hexagonal Li$_{2}$Pd [P6/mmm], electron carriers by r2SCAN + SOC (remark: The undoped crystal's own electrons and holes change the coefficient by 10 μV/K or more up to 10²¹ per cm³ at 300 K, up to 10²¹ at 600 K and up to 10²¹ at 900 K, and the second set's often at heavier doping and lower temperature too. Those values hang on the overlap, and on giving electrons and holes the same relaxation time. HSE06 gives these bands no gap) → thermopower at 900 K for a doping level of 1e+18 cm⁻³ -10 uV/K, thermopower at 900 K for a doping level of 1e+19 cm⁻³ -10 uV/K, thermopower at 900 K for a doping level of 1e+20 cm⁻³ -10 uV/K, thermopower at 900 K for a doping level of 1e+21 cm⁻³ -10 uV/K
orthorhombic ordered BaTe$_{0.5}$Se$_{0.5}$ [Pmmn], electron carriers by HSE06 + SOC → thermopower at 900 K for a doping level of 1e+18 cm⁻³ -633 uV/K, thermopower at 900 K for a doping level of 1e+19 cm⁻³ -435 uV/K, thermopower at 900 K for a doping level of 1e+20 cm⁻³ -242 uV/K, thermopower at 900 K for a doping level of 1e+21 cm⁻³ -85 uV/K
trigonal WMo$_{2}$Se$_{6}$ [P3m1], hole carriers by HSE06 + SOC → thermopower at 900 K for a doping level of 1e+18 cm⁻³ 576 uV/K, thermopower at 900 K for a doping level of 1e+19 cm⁻³ 382 uV/K, thermopower at 900 K for a doping level of 1e+20 cm⁻³ 204 uV/K, thermopower at 900 K for a doping level of 1e+21 cm⁻³ 97 uV/K
orthorhombic RbLaNb$_{2}$O$_{7}$ [Imma], hole carriers by r2SCAN + SOC (remark: The holes are so heavy that they may hop rather than move in bands, which the calculation assumes) → thermopower at 900 K for a doping level of 1e+18 cm⁻³ 859 uV/K, thermopower at 900 K for a doping level of 1e+19 cm⁻³ 661 uV/K, thermopower at 900 K for a doping level of 1e+20 cm⁻³ 463 uV/K, thermopower at 900 K for a doping level of 1e+21 cm⁻³ 268 uV/K
monoclinic LaWBO$_{6}$ [P2$_{1}$], electron carriers by HSE06 + SOC → thermopower at 900 K for a doping level of 1e+18 cm⁻³ -785 uV/K, thermopower at 900 K for a doping level of 1e+19 cm⁻³ -587 uV/K, thermopower at 900 K for a doping level of 1e+20 cm⁻³ -389 uV/K, thermopower at 900 K for a doping level of 1e+21 cm⁻³ -193 uV/K
monoclinic ordered Bi$_{2}$Te$_{2.5}$Se$_{0.5}$ [C2/m], electron carriers by HSE06 + SOC → thermopower at 900 K for a doping level of 1e+18 cm⁻³ -44 uV/K, thermopower at 900 K for a doping level of 1e+19 cm⁻³ -45 uV/K, thermopower at 900 K for a doping level of 1e+20 cm⁻³ -51 uV/K, thermopower at 900 K for a doping level of 1e+21 cm⁻³ -63 uV/K
NdAuGe [P63mc], electrons by r2SCAN + SOC (remark: The undoped crystal's own electrons and holes change the coefficient by 10 μV/K or more up to 10²¹ per cm³ at 300 K, up to 10²¹ at 600 K and up to 10²¹ at 900 K, and the second set's often at heavier doping and lower temperature too. Those values hang on the overlap, and on giving electrons and holes the same relaxation time. r2SCAN can close a real gap) → thermopower at 900 K for a doping level of 1e+18 cm⁻³ -14 uV/K, thermopower at 900 K for a doping level of 1e+19 cm⁻³ -14 uV/K, thermopower at 900 K for a doping level of 1e+20 cm⁻³ -15 uV/K, thermopower at 900 K for a doping level of 1e+21 cm⁻³ -28 uV/K
double perovskite Ca$_{2}$LuNbO$_{6}$, hole carriers by r2SCAN + SOC → thermopower at 900 K for a doping level of 1e+18 cm⁻³ 868 uV/K, thermopower at 900 K for a doping level of 1e+19 cm⁻³ 670 uV/K, thermopower at 900 K for a doping level of 1e+20 cm⁻³ 472 uV/K, thermopower at 900 K for a doping level of 1e+21 cm⁻³ 274 uV/K